polar orthorhombic (Pca21) ZrO2 with La on 12.5% of the cation sites and compensating vacancies on 3.12% of the O sites, film orientation (001), biaxial strain +2%, one Zr28La4O62 SQS, switching path: uniform, via tetragonal
functional: HSE06 on r2SCAN+rVV10 geometries
remark: not checked against measurements; the polar phase is strongly distorted; the tetragonal structure is distorted; the reversed state isn't stable
barrier to reach the tetragonal phase: 5.6 meV per formula unit

polar orthorhombic (Pca21) Hf0.5Zr0.5O2 with Y on 12.5% of the cation sites and compensating vacancies on 3.12% of the O sites, film orientation (001), biaxial strain +2%, one Hf14Zr14Y4O62 SQS, switching path: uniform, via tetragonal
functional: r2SCAN+rVV10
remark: not checked against measurements; the tetragonal structure is distorted; the reversed state isn't stable
barrier to reach the tetragonal phase: 22.7 meV per formula unit